Simulation summary

| Formula | Case | Functional | Density of states N(E) averaged over approximately EF ± 0.2 eV [states/eV per atom] |
|---|---|---|---|
| Pt2AgZn2 | (100) film, approximately 7 Å thick, indexed in the ordered unit cell, with Rh on the outermost Pt sites | r2SCAN meta-GGA | 0.777 |